Formula & Space group & Case & Method & Lattice thermal conductivity along the a axis within a single 100 nm grain [W/m·K] & κ_L along b in a single 100 nm grain [W/m·K] & Grain-interior phonon thermal conductivity parallel to c at 100 nm grain size [W/m·K] \\
\hline
CdHg2Te3 & Cc & calculated at 300 K & r²SCAN+rVV10 & 0.40 & 0.38 & 0.43 \\
EuFeO6Te & P-31c & calculated at 600 K & r²SCAN+U & 2.7 & 2.7 & 2.4 \\
copper sulphate & C2/c & calculated at 600 K & r2SCAN & 3.0 & 1.1 & 2.2 \\
Pr2S5Zr & Pnma & calculated at 600 K & r2SCAN & 0.97 & 1.5 & 1.2 \\
lithium zinc thiophosphate & I-4 & calculated at 600 K & r2SCAN & 1.5 & 1.5 & 1.8 \\
O6RuTeZn & P4_2nm & calculated at 300 K & r2SCAN & 9.2 & 9.2 & 9.8 \\
Ba4KOSb3 & I4/mcm & calculated at 300 K & r²SCAN+rVV10 & 0.94 & 0.94 & 1.1 \\
alpha-AlBaCaF7 & - & calculated at 300 K & r2SCAN & 1.4 & 1.3 & 1.2 \\